Computed values

compound, symmetry, method, wavelength of the reflectance dip [nm], reflectance at the local minimum of the reflection spectrum [%]
Hf2MoPt, Fm-3m, DFT (r2SCAN), 440, 46
Y8GaP3Te4, "R-3m, rhombohedral", r2SCAN+rVV10, 600, 24
SrIrInSn, R3m, DFT (r2SCAN), 420, 30
La3IrIn3Si2, P-62m, DFT (r2SCAN), 570, 48
Y8CAs3S3, R-3m, DFT (r2SCAN), 660, 17
Zr3Mn2In3, "P-62m, hexagonal", DFT (r2SCAN), 420, 46
La2NiIn, "P4/mmm, tetragonal", DFT (r2SCAN), 390, 46
LaYAl2, "Fm-3m, cubic", DFT (r2SCAN), 520, 59
ordered SrAu3In0.5Ga0.5, "C2/m, monoclinic", DFT (r2SCAN), 560, 61
SnTe2, Pbca, r2SCAN+rVV10, 570, 39
HfZrAl, P63/mmc, DFT (r2SCAN), 650, 48
HfNbV4, "F-43m, cubic", DFT (r2SCAN), 740, 59
BaZn2Ge2, "I4/mmm, tetragonal", DFT (r2SCAN), 420, 48
ScCuZn11, "C2/m, monoclinic", DFT (r2SCAN), 570, 59
MgTiRhPt, F-43m, DFT (r2SCAN), 420, 45
ordered YTe0.8S0.2, "I4/mmm, tetragonal", r2SCAN+rVV10, 420, 19
TlCuZrTe2S, "Cmcm, orthorhombic", r2SCAN+rVV10, 440, 38
SrLaMg2Ru, P4/mmm, DFT (r2SCAN), 620, 38
La2YBi3, "Immm, orthorhombic", r2SCAN+rVV10, 670, 38
Al8Si, "I4/mmm, tetragonal", DFT (r2SCAN), 700, 82
La6Zn5In, "Cmmm, orthorhombic", DFT (r2SCAN), 650, 59
CaScIr, P4/nmm, DFT (r2SCAN), 530, 31
ordered SrPd2Sb1.5P0.5, "P-4m2, tetragonal", DFT (r2SCAN), 420, 22
Sr4Cu3Au, "Pmm2, orthorhombic", DFT (r2SCAN), 720, 56
Hf3Zr3TiN8, R-3m, DFT (r2SCAN), 530, 3
CaZrIr4, "F-43m, cubic", DFT (r2SCAN), 740, 62
YSc2Sn, "P4/mmm, tetragonal", DFT (r2SCAN), 400, 36
YAgAl3, "I4mm, tetragonal", DFT (r2SCAN), 500, 56
Ba3PtIn3Sn2, "P-62m, hexagonal", DFT (r2SCAN), 520, 49
Fe2ZnGa, "P4/mmm, tetragonal", DFT (r2SCAN), 560, 48
Mg3Ir2PtIn3, "P-62m, hexagonal", DFT (r2SCAN), 410, 37
MnAuAl, "P63/mmc, hexagonal", DFT (r2SCAN), 650, 52